DFT results

Mg₃MoO₆ (R3, rhombohedral), ion: Cu, by: interstitial, directions: 1 / a learned potential (on structures that it relaxed and DFT didn't) / MLFF-predicted migration energy Em of Cu_i along the easiest route 1.409 eV
HoHfN₂ (P4/mmm, tetragonal) / r2SCAN meta-GGA / elongation of the equilibrium crystal shape 1.1 / particle flatness (Wulff model) 1 / area fraction of the dominant facet family in the Wulff shape 69 % / average surface energy γ_avg of the Wulff particle 1.34 J m-2 / ΔEf (5 nm particle) -1.781 eV atom⁻¹ / A({001})/A_total from the Wulff construction 31.3 %